Computed values

Compound & Space group & Method & D(E) averaged from about 0.2 eV below to about 0.2 eV above EF [states/eV per atom] \\
\hline
In3 Mg2 & #166 & EV93 & 0.406 \\
Al2 Ba1 Pt2 & #139 & DFT (PBEsol) & 0.483 \\